Compound	Symmetry	System	Functional	Remark	Result
BaH₂TeO₂F₄	Pmn2₁	-	DFT (PBEsol)	without LO-TO splitting	ω_max(Γ) 3269 cm^-1
Sr₂Au₂Sb	C2/m	Auᵢ (q = 0), vs. pure elements, 30 atoms/cell	r2SCAN meta-GGA	-	defect formation energy 0.57 eV